Relaxed structures from a DFT study of interstitial Pd in B4C (Cm)

They can include metastable forms and reference structures, such as a clean host or a free molecule. Learned potentials proposed many of the starting structures, and made any amorphous part.

A periodic cell (B252C63Pd, charge +2), relaxed in r2SCAN with forces of up to 0.27 eV/Å left:
316
Lattice="1.4589 0 13.2618 -10.6971 -8.391 -4.4211 10.6971 -8.391 4.4211" pbc="T T T"
B -8.323 -9.293 -3.078
B -8.326 -7.489 -3.078
B -5.379 -9.763 -2.149
B -5.372 -7.02 -2.146
B -4.502 -11.184 -1.631
B -8.881 -8.391 -1.631
B -4.499 -5.595 -1.625
B -6.295 -11.187 -1.519
B -6.295 -5.595 -1.513
C -5.245 -8.39 -1.321
B -2.221 -11.188 -0.843
B -6.59 -8.394 -0.849
B -2.212 -5.596 -0.838
C -3.558 -11.184 -0.336
C -7.93 -8.392 -0.348
C -3.552 -5.595 -0.336
C -2.65 -13.982 -0.023
B -0.014 -11.184 0.004
B -4.377 -8.388 0.001
C -2.646 -8.388 -0.018
B 0.002 -5.597 0.002
C -2.646 -2.797 -0.023
B 0.842 -15.355 0.539
B 0.847 -12.619 0.536
B -3.508 -12.547 0.525
B -7.875 -9.752 0.516
B -3.505 -9.825 0.527
B 0.866 -9.749 0.527
B -7.893 -7.031 0.509
B -3.506 -6.951 0.529
B 0.874 -7.032 0.523
B -3.5 -4.234 0.524
B 0.876 -4.164 0.522
B 0.854 -1.444 0.534
B -2 -14.883 1.348
B -2 -13.082 1.347
B 2.374 -12.093 1.345
B -6.368 -10.285 1.34
B 2.379 -10.289 1.343
B -6.386 -6.495 1.328
B 2.392 -6.499 1.332
B 2.395 -4.698 1.33
B -1.989 -3.697 1.343
B -1.999 -1.898 1.343
B -0.588 -15.882 1.447
B -0.585 -12.087 1.443
B -0.578 -10.272 1.438
B -4.95 -9.298 1.431
B -1.999 -9.285 1.352
B -4.957 -7.475 1.433
B -1.996 -7.486 1.353
B -0.564 -6.503 1.438
B -0.561 -4.685 1.435
B -0.583 -0.915 1.443
B 0.935 -15.362 2.277
B -3.436 -12.562 2.274
B 0.935 -12.608 2.276
B 5.324 -12.56 2.278
B -7.812 -9.774 2.261
B -3.434 -9.813 2.277
B 0.945 -9.766 2.274
B 5.322 -9.816 2.275
B -7.831 -7.019 2.252
B -3.437 -6.962 2.283
B 0.962 -7.018 2.267
B 5.32 -6.97 2.274
B -3.424 -4.219 2.271
B 0.969 -4.172 2.262
B 5.324 -4.218 2.273
B 0.945 -1.423 2.276
B -2.56 -13.982 2.793
B 1.816 -11.188 2.79
B -2.565 -8.385 2.802
B 6.194 -8.392 2.792
B 1.849 -5.597 2.776
B -2.552 -2.794 2.788
B 0.019 -11.183 2.908
B -4.371 -8.399 2.896
B 4.401 -8.395 2.903
B 0.074 -5.591 2.885
C 1.064 -13.984 3.093
C -3.306 -11.185 3.1
C 5.452 -11.19 3.103
C -7.719 -8.4 3.073
C 1.088 -8.389 3.097
C -3.262 -5.58 3.111
C 5.458 -5.593 3.095
C 1.105 -2.803 3.088
B -0.24 -2.757 3.535
B -0.277 -13.981 3.572
B -4.652 -11.216 3.561
B 4.107 -11.183 3.575
B -9.061 -8.391 3.551
B -0.259 -8.41 3.553
B 8.47 -8.391 3.58
B -4.622 -5.62 3.588
B 4.119 -5.595 3.573
C -6.033 -5.599 4.003
C -1.613 -13.98 4.083
C -5.991 -11.216 4.074
C 2.766 -11.187 4.075
C -1.595 -8.39 4.082
C 7.135 -8.391 4.086
C 2.781 -5.596 4.078
C -1.574 -2.764 4.059
B 1.934 -13.983 4.41
C 3.669 -13.985 4.387
B -2.437 -11.188 4.42
C -0.704 -11.181 4.398
B 6.32 -11.19 4.423
C -5.149 -8.46 4.369
B -6.898 -8.445 4.404
B 1.956 -8.393 4.418
C 3.686 -8.397 4.394
B 10.671 -8.398 4.431
B -2.286 -5.563 4.36
C -0.599 -5.577 4.374
B 6.319 -5.594 4.421
B 1.959 -2.798 4.413
C 3.687 -2.794 4.392
B -1.563 -12.622 4.945
B 2.808 -12.546 4.933
B -5.979 -9.877 4.931
B 2.821 -9.83 4.941
B 7.19 -9.752 4.946
B -1.56 -9.749 4.949
B -6.093 -6.993 4.901
B -1.448 -7.027 4.923
B 2.838 -6.959 4.939
B 7.19 -7.029 4.947
B 2.831 -4.235 4.938
B -1.452 -4.108 4.913
B -4.635 -7.717 5.732
B -0.055 -15.876 5.761
B 1.359 -14.89 5.84
B 1.36 -13.071 5.841
B 4.316 -13.085 5.752
B -0.057 -12.083 5.761
B -0.051 -10.282 5.767
B -4.46 -9.38 5.784
B 4.332 -9.298 5.762
B 4.34 -7.499 5.761
B 0.036 -6.479 5.762
B 0.017 -4.691 5.751
B -2.81 -4.583 5.847
B 1.404 -3.696 5.849
B 4.335 -3.694 5.759
B 1.377 -1.891 5.845
B -0.046 -0.894 5.765
B -3.005 -12.101 5.855
B 5.749 -12.104 5.856
B -3 -10.297 5.859
B 5.75 -10.284 5.856
B -7.414 -9.339 5.853
B 1.378 -9.298 5.852
B -7.465 -7.525 5.855
B 1.414 -7.486 5.853
B 5.751 -6.503 5.854
B -2.681 -6.374 5.87
Pd -4.549 -5.736 5.873
B 5.748 -4.686 5.853
B -1.488 -12.609 6.694
B 2.871 -12.559 6.679
B -5.912 -9.87 6.707
B -1.49 -9.762 6.698
B 2.893 -9.814 6.69
B 7.266 -9.764 6.694
B -6.016 -7.044 6.75
B -1.371 -7.015 6.714
B 2.912 -6.972 6.689
B 7.264 -7.014 6.695
B 2.904 -4.222 6.687
B -1.384 -4.125 6.72
B 3.721 -13.988 7.165
B -0.614 -11.186 7.212
B -5.051 -8.46 7.238
B 3.774 -8.395 7.207
B -0.501 -5.577 7.227
B 3.766 -2.803 7.202
B 1.943 -13.986 7.311
B -2.409 -11.191 7.33
B 6.348 -11.187 7.32
B -6.859 -8.453 7.346
B 1.98 -8.392 7.326
B 10.716 -8.393 7.332
B 6.342 -5.595 7.326
B 1.973 -2.802 7.323
B -2.268 -5.552 7.379
C -1.364 -13.98 7.517
C -5.751 -11.221 7.532
C 3.011 -11.189 7.514
C -1.351 -8.383 7.529
C 7.399 -8.39 7.518
C 3.05 -5.597 7.505
C -1.333 -2.771 7.535
C -5.828 -5.589 7.633
B 1.664 -11.188 7.985
B -2.7 -8.408 8.005
B 6.055 -8.38 7.985
B 1.728 -5.598 8.021
C 0.331 -11.188 8.503
C -4.053 -8.393 8.482
C 4.718 -8.39 8.499
C 0.394 -5.593 8.532
B -0.503 -13.981 8.84
C 1.23 -13.987 8.814
B -4.865 -11.195 8.842
C -3.133 -11.189 8.815
B 3.861 -11.166 8.837
C 5.62 -11.174 8.811
C -7.54 -8.409 8.829
C 1.251 -8.393 8.82
B 8.265 -8.383 8.839
C 9.997 -8.384 8.821
C -3.101 -5.584 8.822
B 3.895 -5.603 8.84
C 5.626 -5.6 8.82
C 1.249 -2.799 8.822
B -0.479 -8.391 8.851
B -4.865 -5.594 8.879
B -0.475 -2.791 8.857
B 4.702 -12.614 9.324
B 0.358 -15.42 9.367
B -3.991 -12.627 9.366
B 0.375 -12.548 9.365
B -3.992 -9.756 9.363
B 0.385 -9.831 9.369
B 9.146 -9.813 9.365
B 4.754 -9.736 9.361
B -3.985 -7.034 9.361
B 0.399 -6.959 9.376
B 4.765 -7.034 9.366
B 9.135 -6.947 9.365
B -3.982 -4.152 9.367
B 0.396 -4.231 9.379
B 4.76 -4.175 9.366
B 0.381 -1.358 9.375
B 1.85 -14.89 10.189
B 1.877 -13.091 10.19
B -2.484 -12.083 10.181
B 6.331 -11.948 10.16
B -2.483 -10.283 10.183
B 6.259 -10.228 10.199
B 1.888 -9.292 10.19
B 1.9 -7.498 10.192
B -2.475 -6.497 10.188
B 6.272 -6.497 10.187
B -2.476 -4.692 10.191
B 6.27 -4.699 10.188
B 1.896 -3.703 10.197
B 1.874 -1.917 10.191
B -1.08 -14.889 10.272
B -1.072 -13.072 10.271
B 3.299 -12.093 10.275
B -5.438 -10.279 10.271
B 3.312 -10.269 10.273
B -1.059 -9.297 10.276
B 7.702 -9.283 10.275
B -1.052 -7.48 10.279
B 7.694 -7.476 10.273
B -5.431 -6.508 10.284
B 3.32 -6.512 10.273
B 3.316 -4.696 10.275
B -1.054 -3.708 10.279
B -1.06 -1.891 10.282
B 0.426 -15.408 11.117
B 0.442 -12.561 11.114
B 0.454 -9.815 11.119
B 9.215 -9.799 11.116
B 4.822 -9.745 11.122
B 0.463 -6.97 11.122
B 4.836 -7.02 11.114
B 9.209 -6.96 11.113
B 0.457 -4.224 11.124
B 4.83 -4.189 11.115
B 0.453 -1.376 11.123
B 4.772 -12.583 11.166
B 1.295 -13.987 11.632
B 5.711 -11.161 11.64
B 1.332 -8.394 11.637
B 10.081 -8.382 11.632
B 5.71 -5.601 11.633
B 1.326 -2.802 11.641
B -0.489 -13.982 11.742
B 8.288 -8.382 11.747
B 3.912 -5.604 11.741
B 3.893 -11.162 11.756
B -0.463 -8.389 11.751
B -0.467 -2.801 11.751
C 0.581 -11.189 11.942
C 4.957 -8.386 11.947
C 0.589 -5.598 11.946
B 8.018 -11.157 12.438
B 3.617 -8.374 12.433
B 7.991 -5.595 12.418
B 3.607 -2.832 12.441
B 3.529 -13.998 12.511
C 2.19 -13.989 12.949
C 6.667 -11.185 12.918
C 2.277 -8.393 12.926
C 11.013 -8.39 12.933
C 6.654 -5.596 12.926
C 2.268 -2.798 12.931
C 3.179 -11.184 13.241
C 7.566 -8.389 13.238
C 3.195 -5.6 13.23
B 5.834 -8.391 13.264
B 6.71 -9.823 13.789
B 6.704 -6.956 13.788
B 8.217 -9.292 14.608
B 8.209 -7.492 14.605
B 5.265 -13.074 14.707
B 5.263 -9.304 14.694
B 5.265 -7.487 14.694
B 5.267 -3.706 14.694
C 11.271 -8.392 16.365

A periodic cell (B96C24Pd, charge +2), relaxed in r2SCAN with forces of up to 0.24 eV/Å left:
121
Lattice="-4.8622 0 8.8409 -8.7521 -5.594 -0.0004 8.7521 -5.594 0.0004" pbc="T T T"
B -4.37 -2.797 0.005
B 4.346 -2.797 0.001
B 0.86 -9.729 0.524
B 0.864 -7.049 0.522
B 5.254 -6.957 0.53
B -3.422 -6.94 0.479
B 5.335 -4.251 0.479
B -3.497 -4.23 0.529
B 0.822 -4.185 0.491
B 0.825 -1.408 0.49
B -1.955 -9.275 1.342
B -1.956 -7.508 1.34
B -6.36 -6.317 1.325
B 2.377 -4.873 1.321
B -1.996 -1.896 1.35
B -0.568 -10.256 1.431
B 3.819 -7.496 1.447
B -4.798 -7.107 1.382
B 2.372 -6.583 1.386
B -0.569 -6.523 1.429
B -0.593 -4.703 1.429
B -6.382 -4.606 1.382
B 3.958 -4.083 1.377
B -4.934 -3.689 1.448
B -1.998 -3.698 1.351
B -0.589 -0.889 1.431
Pd 2.53 -2.802 1.708
B -3.359 -9.83 2.288
B 0.917 -9.733 2.292
B 0.916 -7.047 2.289
B 5.328 -6.965 2.285
B -7.884 -6.936 2.318
B -3.361 -6.949 2.291
B -3.422 -4.22 2.284
B 0.862 -4.25 2.312
B -2.523 -8.389 2.798
B 1.782 -5.647 2.825
B -6.967 -5.539 2.826
B -2.56 -2.795 2.802
B -0.014 -5.638 2.924
B -8.762 -5.545 2.926
B -4.348 -2.796 2.917
B -4.276 -8.385 2.952
C 1.06 -8.389 3.125
C -3.289 -5.581 3.117
C 5.465 -5.603 3.118
C 1.052 -2.79 3.136
B -0.332 -2.798 3.5
B -0.27 -8.391 3.626
B -4.639 -5.581 3.592
B 4.114 -5.607 3.593
C -1.612 -8.391 4.106
C -5.988 -5.588 4.081
C 2.763 -5.596 4.079
C -1.62 -2.794 4.103
C -5.052 -8.387 4.415
B -11.185 -5.593 4.441
C -9.465 -5.578 4.41
B -2.431 -5.594 4.44
C -0.715 -5.604 4.409
B -6.803 -2.797 4.427
C -5.075 -2.795 4.398
B -6.826 -8.39 4.463
B 2.817 -6.955 4.95
B -5.939 -6.949 4.947
B -5.933 -4.23 4.95
B 2.816 -4.237 4.946
B -1.571 -9.746 4.964
B -1.569 -7.035 4.962
B -1.56 -4.16 4.956
B -1.559 -1.432 4.955
B -4.426 -9.294 5.773
B -4.427 -7.489 5.772
B -8.805 -6.486 5.772
B -0.056 -6.5 5.772
B -8.808 -4.687 5.772
B -0.054 -4.7 5.769
B -4.427 -3.697 5.765
B -4.427 -1.897 5.764
B -3.008 -10.276 5.866
B -7.389 -7.476 5.865
B 1.371 -7.48 5.858
B -3.007 -6.503 5.866
B -3.007 -4.683 5.862
B -7.381 -3.704 5.86
B 1.366 -3.713 5.866
B -3.007 -0.906 5.867
B -1.491 -9.758 6.707
B -5.864 -6.968 6.69
B -1.49 -7.02 6.704
B 2.891 -6.963 6.694
B -5.861 -4.222 6.692
B -1.487 -4.176 6.7
B 2.89 -4.218 6.69
B -1.485 -1.415 6.7
B -4.993 -8.391 7.212
B -9.368 -5.585 7.219
B -0.615 -5.599 7.219
B -5.004 -2.795 7.2
B -6.779 -8.391 7.321
B -11.166 -5.585 7.33
B -2.413 -5.602 7.328
B -6.787 -2.797 7.331
C -1.349 -8.389 7.533
C -5.722 -5.602 7.505
C 3.035 -5.584 7.508
C -1.349 -2.796 7.515
B -7.068 -5.558 7.95
B 1.687 -5.631 7.948
B -2.721 -2.795 7.91
B -2.698 -8.389 7.979
C -4.04 -8.393 8.491
C -8.392 -5.565 8.483
C 0.363 -5.624 8.48
C -4.051 -2.794 8.489
B -4.882 -11.156 8.833
C -7.468 -8.39 8.822
C -11.914 -5.579 8.803
B -4.885 -5.625 8.83
C -3.171 -5.607 8.795
C -7.503 -2.796 8.825

A periodic cell (B252C63Pd, charge +2), relaxed in r2SCAN:
316
Lattice="1.4589 0 13.2618 -10.6971 -8.391 -4.4211 10.6971 -8.391 4.4211" pbc="T T T"
B -8.322 -9.115 -3.105
B -8.331 -7.398 -3.044
B -5.3 -9.746 -2.141
B -5.372 -7.008 -2.149
B -4.454 -11.188 -1.634
B -8.918 -8.333 -1.604
B -4.501 -5.589 -1.632
B -6.213 -11.188 -1.475
B -6.295 -5.584 -1.517
C -5.232 -8.376 -1.314
B -2.234 -5.601 -0.865
B -2.189 -11.188 -0.84
B -6.58 -8.368 -0.835
C -7.932 -8.386 -0.35
C -3.528 -11.188 -0.334
C -3.56 -5.594 -0.337
B -0.038 -16.746 -0.015
C -2.643 -13.981 -0.026
B -4.368 -8.389 0.007
C -2.643 -8.395 -0.026
B -0.038 -5.631 -0.014
C -2.646 -2.797 -0.028
B 0.848 -15.317 0.517
B 0.873 -12.62 0.522
B -3.501 -12.547 0.526
B -3.501 -9.829 0.526
B 0.874 -9.757 0.522
B -7.881 -9.745 0.523
B 0.848 -7.06 0.517
B -7.876 -7.023 0.523
B -3.506 -6.953 0.526
B -3.509 -4.235 0.522
B 0.815 -4.193 0.483
B 0.814 -1.402 0.483
B -2.007 -14.873 1.341
B -1.996 -13.08 1.345
B 2.382 -12.086 1.344
B 2.382 -10.29 1.344
B -1.996 -9.296 1.345
B -2.008 -7.502 1.341
B -6.369 -6.494 1.342
B 2.377 -4.872 1.315
B -2.005 -3.698 1.341
B -2.006 -1.896 1.341
B -0.593 -15.842 1.428
B -0.572 -12.096 1.429
B -6.37 -10.284 1.351
B -0.573 -10.281 1.429
B -4.947 -9.301 1.433
B -4.95 -7.484 1.433
B 2.364 -6.589 1.378
B -0.593 -6.535 1.428
B -0.6 -4.708 1.423
B -0.599 -0.887 1.423
Pd 2.531 -2.796 1.71
B 0.908 -15.317 2.286
B -3.434 -12.559 2.275
B 0.942 -12.602 2.271
B 5.325 -12.556 2.272
B -7.808 -9.762 2.274
B -3.434 -9.816 2.275
B 0.942 -9.774 2.271
B 5.326 -9.82 2.272
B 0.907 -7.059 2.286
B -7.806 -7.015 2.27
B -3.435 -6.97 2.274
B 5.324 -6.977 2.272
B 0.861 -4.253 2.305
B -3.437 -4.223 2.273
B 5.397 -4.239 2.279
B 0.861 -1.341 2.305
B -2.562 -13.981 2.791
B 1.82 -11.188 2.79
B -2.562 -8.394 2.792
B 6.196 -8.396 2.789
B 1.78 -5.653 2.816
B -2.574 -2.797 2.787
B 0.02 -11.188 2.898
B -4.356 -8.394 2.903
B 4.402 -8.402 2.904
B -0.017 -5.645 2.917
C 1.062 -13.96 3.11
C -3.305 -11.188 3.101
C 5.453 -11.188 3.101
C -7.678 -8.39 3.096
C 1.062 -8.416 3.11
C -3.306 -5.596 3.097
C 5.465 -5.609 3.107
C 1.043 -2.796 3.134
B -0.333 -2.798 3.524
B -0.279 -13.956 3.592
B -4.647 -11.188 3.579
B 4.107 -11.188 3.574
B -9.022 -8.383 3.573
B -0.279 -8.419 3.592
B 8.463 -8.384 3.556
B -4.649 -5.594 3.574
B 4.117 -5.617 3.586
C -1.62 -13.984 4.083
C -5.988 -11.188 4.083
C 2.769 -11.188 4.079
C -1.62 -8.392 4.083
C 7.137 -8.391 4.084
C -5.986 -5.594 4.08
C 2.766 -5.6 4.071
C -1.634 -2.798 4.088
B 1.946 -13.979 4.42
C 3.679 -13.981 4.393
B -2.433 -11.188 4.419
C -0.699 -11.188 4.39
B 6.319 -11.188 4.419
B -6.809 -8.391 4.416
C -5.078 -8.391 4.393
B 1.946 -8.398 4.42
C 3.679 -8.395 4.393
B -2.445 -5.599 4.423
C -0.717 -5.608 4.401
B 6.329 -5.596 4.428
C 3.707 -2.797 4.412
B 1.928 -2.797 4.46
B -1.559 -12.622 4.942
B 2.819 -12.546 4.943
B -5.935 -9.826 4.942
B -1.559 -9.754 4.942
B 2.82 -9.831 4.943
B 7.187 -9.751 4.943
B -5.938 -6.953 4.94
B -1.569 -7.037 4.947
B 2.82 -6.962 4.944
B 7.191 -7.032 4.946
B -1.568 -4.165 4.946
B 2.816 -4.24 4.945
B -0.052 -15.878 5.762
B 1.374 -14.892 5.849
B 4.327 -13.085 5.762
B -0.044 -12.088 5.755
B -0.045 -10.288 5.756
B -4.425 -9.29 5.761
B 4.328 -9.291 5.762
B -7.38 -7.48 5.848
B -4.43 -7.49 5.761
B 1.373 -7.485 5.85
B 4.328 -7.491 5.763
B -0.051 -6.498 5.762
B -0.055 -4.698 5.763
B 4.328 -3.701 5.772
B -0.055 -0.896 5.762
B 1.377 -13.075 5.851
B -3 -12.099 5.853
B 5.746 -12.098 5.851
B -3 -10.278 5.853
B 5.746 -10.279 5.851
B -7.381 -9.3 5.85
B 1.377 -9.302 5.851
B -3.008 -6.506 5.857
B 5.748 -6.502 5.854
B -3.008 -4.689 5.856
B 5.75 -4.684 5.854
B 1.367 -3.712 5.86
B 1.367 -1.883 5.861
B -1.476 -12.61 6.686
B 2.893 -12.561 6.691
B -5.862 -9.806 6.69
B -1.476 -9.766 6.686
B 2.894 -9.815 6.691
B 7.259 -9.762 6.694
B -5.863 -6.963 6.689
B -1.484 -7.017 6.692
B 2.89 -6.97 6.691
B 7.263 -7.015 6.695
B -1.488 -4.173 6.691
B 2.89 -4.223 6.695
B 3.766 -13.984 7.209
B -0.599 -11.188 7.204
B -4.988 -8.384 7.208
B 3.766 -8.392 7.209
B -0.612 -5.595 7.209
B 3.761 -2.797 7.217
B 1.972 -13.985 7.321
B -2.39 -11.188 7.308
B 6.334 -11.188 7.322
B -6.791 -8.381 7.315
B 1.972 -8.393 7.321
B 10.68 -8.342 7.339
B -2.409 -5.594 7.325
B 6.341 -5.592 7.324
B 1.966 -2.798 7.327
C -1.328 -13.981 7.508
C -5.724 -11.188 7.512
C 3.027 -11.188 7.516
C -1.328 -8.395 7.508
C 7.391 -8.389 7.518
C -5.729 -5.592 7.517
C 3.019 -5.595 7.517
C -1.355 -2.797 7.512
B 1.685 -11.188 7.988
B -2.673 -8.352 7.955
B 6.048 -8.391 7.995
B 1.675 -5.602 7.994
C 0.346 -11.188 8.494
C -4.008 -8.358 8.471
C 4.711 -8.391 8.501
C 0.337 -5.595 8.497
B -0.472 -13.985 8.832
C 1.257 -13.986 8.812
B -4.875 -11.189 8.831
C -3.076 -11.188 8.811
B 3.891 -11.188 8.838
C 5.622 -11.188 8.815
C -7.551 -8.372 8.79
B -0.472 -8.392 8.833
C 1.256 -8.39 8.812
B 8.252 -8.386 8.844
C 9.98 -8.378 8.822
B -4.861 -5.583 8.838
C -3.128 -5.588 8.817
B 3.888 -5.595 8.837
C 5.62 -5.594 8.814
B -0.488 -2.798 8.833
C 1.245 -2.797 8.814
B -3.893 -12.641 9.309
B -3.894 -9.735 9.31
B 0.391 -15.421 9.359
B 4.763 -12.624 9.363
B 0.402 -12.549 9.356
B 0.402 -9.828 9.356
B 4.763 -9.752 9.363
B 9.13 -9.821 9.367
B -3.985 -7.017 9.361
B 0.391 -6.955 9.36
B 4.76 -7.032 9.361
B 9.128 -6.949 9.368
B -3.986 -4.151 9.363
B 0.383 -4.236 9.358
B 4.762 -4.159 9.363
B 0.383 -1.359 9.358
B 1.899 -14.886 10.18
B 1.905 -13.086 10.179
B -2.422 -12.078 10.174
B 6.272 -12.088 10.184
B -2.422 -10.297 10.174
B 6.271 -10.288 10.184
B -5.274 -9.902 10.206
B 1.906 -9.29 10.179
B 1.899 -7.491 10.18
B -2.477 -6.491 10.182
B 6.267 -6.495 10.182
B -2.48 -4.69 10.184
B 6.272 -4.695 10.183
B 1.891 -3.699 10.179
B 1.89 -1.895 10.179
B -1.054 -14.891 10.265
B -1.031 -13.079 10.263
B 3.322 -12.097 10.271
B 3.322 -10.28 10.272
B -1.03 -9.299 10.263
B 7.689 -9.298 10.276
B -1.054 -7.486 10.266
B 7.688 -7.479 10.277
B -5.429 -6.473 10.277
B 3.318 -6.506 10.269
B 3.315 -4.686 10.271
B -1.06 -3.706 10.266
B -1.061 -1.889 10.266
B 0.458 -15.401 11.105
B 0.471 -12.56 11.106
B 4.836 -12.609 11.111
B 0.472 -9.816 11.106
B 4.836 -9.768 11.111
B 9.21 -9.813 11.112
B 0.458 -6.975 11.105
B 4.834 -7.022 11.11
B 9.213 -6.969 11.113
B 0.452 -4.223 11.106
B 4.834 -4.179 11.111
B 0.451 -1.371 11.106
B 1.338 -13.982 11.623
B 5.711 -11.188 11.63
B 1.338 -8.394 11.623
B 10.085 -8.39 11.63
B 5.709 -5.601 11.629
B 1.315 -2.797 11.613
B -0.458 -13.982 11.74
B 3.915 -11.189 11.743
B -0.458 -8.396 11.74
B 8.287 -8.392 11.746
B 3.906 -5.605 11.736
B -0.472 -2.797 11.738
C 0.604 -11.188 11.929
C 4.967 -8.393 11.938
C 0.571 -5.602 11.927
B 3.602 -2.797 12.329
B 3.622 -13.965 12.402
B 7.998 -11.188 12.408
B 3.622 -8.411 12.402
B 8.024 -5.633 12.377
C 2.284 -13.974 12.915
C 6.662 -11.188 12.917
C 2.283 -8.402 12.915
C 11.034 -8.391 12.918
C 6.689 -5.628 12.892
C 2.27 -2.798 12.906
C 3.194 -11.188 13.236
C 7.569 -8.397 13.238
C 3.146 -5.613 13.211
B 1.461 -11.189 13.257
B 5.836 -8.402 13.258
B 6.712 -9.835 13.784
B 6.712 -6.968 13.782
B 8.218 -9.295 14.604
B 8.22 -7.494 14.604
B 5.422 -4.085 14.623
B 5.268 -13.062 14.693
B 5.269 -9.315 14.693
B 5.268 -7.513 14.698
C 11.267 -8.384 16.348

A periodic cell (B96C24Pd, charge +2), relaxed in r2SCAN with forces of up to 0.22 eV/Å left:
121
Lattice="-4.8622 0 8.8409 -8.7521 -5.594 -0.0004 8.7521 -5.594 0.0004" pbc="T T T"
B 4.339 -8.403 0.018
B -0.038 -5.602 0.005
C -2.691 -2.819 0.005
B 4.344 -2.808 0.02
B -0.055 -11.176 0.083
B 0.842 -9.747 0.54
B -3.542 -6.965 0.545
B 0.83 -7.036 0.528
B 5.192 -6.967 0.55
B -3.54 -4.245 0.545
B 0.829 -4.163 0.525
B 5.199 -4.243 0.546
B 0.843 -1.435 0.535
B -6.396 -6.501 1.347
B 2.338 -6.502 1.343
B -6.395 -4.702 1.343
B 2.34 -4.698 1.338
B -2.03 -9.303 1.361
B -4.983 -7.488 1.444
B -2.035 -7.504 1.354
B 3.758 -7.494 1.448
B -0.616 -6.51 1.439
B -0.616 -4.687 1.435
B -4.982 -3.72 1.439
B -2.035 -3.702 1.359
B -2.035 -1.897 1.363
B -0.597 -10.273 1.479
B 3.762 -3.708 1.451
B -0.604 -0.908 1.468
B 0.933 -9.765 2.281
B -3.469 -6.976 2.286
B 0.904 -7.021 2.271
B 5.278 -6.977 2.292
B -3.467 -4.231 2.284
B 0.904 -4.169 2.266
B 5.283 -4.228 2.287
B 0.924 -1.425 2.274
B -2.596 -8.398 2.803
B -6.945 -5.6 2.789
B 1.758 -5.592 2.766
B -2.595 -2.804 2.802
B -4.39 -8.398 2.912
B -8.713 -5.587 2.912
B -0.022 -5.597 2.907
B -4.396 -2.818 2.895
C 1.057 -8.395 3.1
C -3.327 -5.602 3.103
C 5.435 -5.6 3.127
C 1.058 -2.794 3.087
B -0.296 -8.366 3.542
B 4.068 -5.602 3.545
B -0.29 -2.846 3.525
B -4.672 -5.606 3.561
C 2.702 -5.587 4.04
C -1.625 -8.379 4.074
C -6.006 -5.607 4.084
C -1.614 -2.827 4.068
C -5.119 -8.399 4.391
B 1.899 -8.409 4.423
B -11.093 -5.588 4.367
C -9.407 -5.578 4.38
B -2.47 -5.603 4.421
C -0.739 -5.597 4.404
C -5.131 -2.819 4.369
B 1.894 -2.787 4.413
B -1.516 -9.72 4.935
B -5.966 -6.958 4.944
B -1.599 -7.037 4.947
B 2.671 -6.925 4.927
B -5.977 -4.263 4.945
B 2.744 -4.21 4.918
B -1.475 -1.467 4.901
B -1.593 -4.168 4.952
B -4.253 -2.172 5.567
B -2.881 -10.263 5.845
B -4.485 -9.259 5.763
B -4.45 -7.494 5.77
B -8.773 -6.485 5.763
B -0.117 -6.5 5.772
B -8.792 -4.707 5.761
B -0.098 -4.702 5.78
B -4.474 -3.773 5.809
B -2.764 -0.913 5.798
B -7.39 -7.477 5.852
B 1.283 -7.506 5.855
B -3.038 -6.516 5.855
B -3.027 -4.717 5.864
B -7.392 -3.723 5.853
B 1.313 -3.69 5.856
Pd 4.152 -5.931 6.198
B -1.454 -9.756 6.713
B -5.89 -6.965 6.698
B -1.534 -7.029 6.701
B -5.905 -4.249 6.706
B -1.532 -4.18 6.704
B 2.779 -4.147 6.719
B -1.419 -1.451 6.71
B 2.552 -6.969 6.882
B -5.028 -8.379 7.229
B -9.321 -5.592 7.227
B -0.685 -5.604 7.226
B -5.028 -2.804 7.246
B -6.842 -8.357 7.341
B -2.463 -5.607 7.33
B -11.088 -5.597 7.354
B -6.837 -2.854 7.37
C -1.384 -8.396 7.534
C -5.762 -5.606 7.52
C -1.38 -2.809 7.534
C 2.867 -5.508 7.686
B -2.728 -8.384 8.019
B -7.087 -5.619 8.042
B 1.504 -5.599 8.011
B -2.72 -2.81 8.032
C -4.076 -8.397 8.506
C -8.423 -5.602 8.535
C 0.202 -5.607 8.548
C -4.074 -2.791 8.506
C -7.548 -8.393 8.83
C -11.899 -5.598 8.824
C -3.176 -5.6 8.816
